| Formula | Case | Method | Remark | Result |
|---|---|---|---|---|
| single adatom of Sb at a step of type A (square microfacet) on Zn(0001) | - | transition-state theory on PBEsol with r²SCAN+rVV10's prefactor | the same calculation in r2SCAN+rVV10 missed its lab check on barriers | edge-diffusion jump rate per path along the base of the step at 25 °C 7100 s⁻¹; edge-diffusion jump rate per path along the base of the step at 100 °C 380000 s⁻¹; edge-diffusion jump rate per path along the base of the step at 250 °C 3.5e+07 s⁻¹; edge-diffusion jump rate per path along the base of the step at 400 °C 4.3e+08 s⁻¹ |
| one H2O molecule on free-standing monolayer h-BN with a triangular 16-atom hole (ten B and six N) whose 12 rim atoms are replaced by O | the relaxed defect's two sides differ, and one is called the upper | r²SCAN+rVV10 | - | ZPE correction (permeation TS minus free-gas reference) 0.078 eV |